| Compound | Symmetry | Method | Calculated direct band gap [eV] | experimental value |
|---|---|---|---|---|
| LaF3 (lanthanum(III) fluoride) | No. 62 | HSE06+D3(BJ)-ATM | 9.654 | LaF3 (P-3c1): band gap = 9.7 eV |
| strontium zirconium tin oxide (Sr2ZrSnO6) | No. 87 | PBE0@PBE | 6.475 | - |